We ran PW91 on MoN (P6$_3$mc) (at 10 GPa, starting from the wurtzite structure) (remark: doubtful: it includes the strain energy of another functional's geometry) and found that its enthalpy per atom referenced to the NiAs-type polymorph is 344.2 meV/atom.
When MoC (P4/nmm) (at p = 10 GPa) is calculated with PET-MAD-S 1.6 (machine-learned potential), the enthalpy per atom referenced to the NiAs-type polymorph is 42.73 meV/atom.
When PbGe (F-43m) (at 4.5 GPa) is calculated with GGA-PBEsol (remark: doubtful), the enthalpy per atom referenced to the NiAs-type polymorph is 133.2 meV/atom.